Calculated properties

## interstitial O in amorphous InGaZnO4 (cooling rate of 3 × 10¹² K/s)
r2SCAN results
remark: a learned potential made the glass; not checked against measurements; it may sooner change its charge at most sites; a lower hop is often missed
standard deviation over sites of the lowest single-hop barrier (charge 0, the O-O bond passes to another pair of O): 0.25 eV

## interstitial O in amorphous In-Ga-Zn oxide (In:Ga:Zn = 3:2:1)
HSE06 (relaxed in HSE06) results
remark: a learned potential made the glass; not checked against measurements; it may sooner change its charge at most sites; a lower hop is often missed
standard deviation over sites of the lowest single-hop barrier (charge 0, the O-O bond passes to another pair of O): 0.29 eV

## O vacancy holding two H in amorphous Ga-Zn oxide (Ga:Zn = 1:1)
HISS results
remark: a learned potential made the glass; not checked against measurements
SD across sites of the lowest single-hop Ea (2 M–H → M–H + OH, charge state 0): 0.17 eV

## an O vacancy in amorphous In-Si oxide (In:Si = 5:1)
HISS results
remark: a learned potential made the glass; not checked against measurements
σ of the lowest one-hop vacancy barrier over sites, charge +2: 0.49 eV